Calculated properties

At the HSE06//r2SCAN+rVV10 level, the removal of one surface atom as SiCl2(g) on Si(111), H-capped at every top Si atom, with Cl in place of 5.2 H per nm² (simulation cell with a 1.15 nm² cross-section parallel to the surface) (remark: not checked against measurements; an upper bound) shows an E_rem, lowest value among the sites found, any ligands sourced from the surface of 5.75 eV.